Calculated properties

[r2SCAN+U] NaCuO (I4/mmm): elongation of the equilibrium morphology = 1.18, flatness of the crystal's equilibrium form = 1, proportion of the equilibrium particle surface occupied by the dominant facet type = 70 %, average surface energy γ_avg of the Wulff particle = 0.41 J/m^2, formation energy of a 5-nanometer particle = -1.107 eV per atom, sphericity Ψ of the equilibrium particle shape = 0.81
[DFT-r2SCAN] InZr4N3 (P6_3/mmc), He_{i}: Δμ_tot of the cell upon incorporation of a single He atom = 0.00 μ_B
[DFT-PBEsol] InHf3N2 (P63/mmc), dilute Si solute: N-site substitutional solution enthalpy of Si = 1.28 eV, E_sol(Si_N) at the solubility limit = 2.85 eV, volume change per Si atom substituting for N = 15.9 Å³
[r2SCAN+U] Na32Mn7SnO32 (P1) (remark: the magnetic order is undecided): magnetic moment per atom = 0.29 μB per atom
[DFT-r2SCAN] BaRu3O12 (R3c): V/N = 22.2 Å³ per atom
[DFT-r2SCAN] Zr5Ge3(0001) surface (P6_3/mcm): WF = 3.26 eV
[r2SCAN+U] LiCoAsO4 (Pnma), neutral O vacancy, O-rich: formation enthalpy = 2.58 eV
[DFT-r2SCAN] Ni5GeSi(1 1 3) surface (P4/mmm), without spin polarization: WF = 4.85 eV
[r2SCAN+rVV10] CsHg2Pb4 (Cmmm): shear elastic modulus = 9 GPa, modulus of elasticity = 24 GPa
[DFT-r2SCAN] Ce2SeS(1 1 0) surface (P4/mmm): WF = 2.26 eV
[r2SCANh] Sn7MoO16 (P-1): largest site-resolved magnetic moment = 1.11 μ_B, magnetic polarization J = 0.00 T, FM stabilisation energy against the most favourable competing order = -1 meV per magnetic atom
[DFT-r2SCAN] VMo2C2 (P-3m1), without spin polarization: heat of formation = -0.30 eV per atom